DFT results

Within r2SCAN+DMFT at 600 K, Ca4 Cr6 Li1 O26 Sr6 (space group P-3, no. 147) (double counting: following, bands: r2scan, kelvin: 600) is found to have a magnetic ions' share of the states at the poorer edge of the gap by DMFT, taken as 0 if there is no gap or a wide band sets it of 0.00 %.
Within r2SCAN+DMFT at 600 K, magnesium vanadium oxide (Mg<sub>3</sub>VO<sub>4</sub>) (space group I4<sub>1</sub>32, no. 214) is found to have a magnetic ions' share of the states at the poorer edge of the gap by DMFT, taken as 0 if there is no gap or a wide band sets it of 90 %.
Within PBEsol+DMFT at 600 K with a fixed double counting, Fe1 H1 Si1 Y1 (space group P4/nmm, no. 129) (double counting: fixed, bands: pbesol, kelvin: 600) is found to have a magnetic ions' share of the states at the poorer edge of the gap by DMFT, taken as 0 if there is no gap or a wide band sets it of 0.00 %.
titanium manganese silicide (Ti<sub>2</sub>Mn<sub>3</sub>Si) (space group P6<sub>3</sub>/mmc, no. 194) (double counting: fixed, bands: r2scan, kelvin: 600) was studied in r2SCAN+DMFT at 600 K with a fixed double counting, where its magnetic ions' share of the states at the poorer edge of the gap by DMFT, taken as 0 if there is no gap or a wide band sets it equals 0.00 %.
Within r2SCAN+DMFT at 600 K, Ba3 K5 Mo4 Nb4 O24 (space group C2, no. 5) (double counting: following, bands: r2scan, kelvin: 600) is found to have a magnetic ions' share of the states at the poorer edge of the gap by DMFT, taken as 0 if there is no gap or a wide band sets it of 0.00 %.
Within r2SCAN+DMFT at 600 K with a fixed double counting, MnCoAl2 (space group I4/mmm) (double counting: fixed, kelvin: 600) is found to have a magnetic ions' share of the states at the poorer edge of the gap by DMFT, taken as 0 if there is no gap or a wide band sets it of 0.00 %.
vanadium manganese carbide (VMn<sub>6</sub>C<sub>3</sub>) (space group P6<sub>3</sub>mc, no. 186) (double counting: fixed, bands: pbesol, kelvin: 600) was studied in PBEsol+DMFT at 600 K with a fixed double counting, where its magnetic ions' share of the states at the poorer edge of the gap by DMFT, taken as 0 if there is no gap or a wide band sets it equals 0.00 %.
niobium chromium carbide (NbCrC<sub>2</sub>) (space group R-3m, no. 166) (j: 0.35, double counting: fixed, bands: pbesol, kelvin: 600) was studied in PBEsol+DMFT at 600 K with J = 0.35 eV and a fixed double counting, where its magnetic ions' share of the states at the poorer edge of the gap by DMFT, taken as 0 if there is no gap or a wide band sets it equals 0.00 %.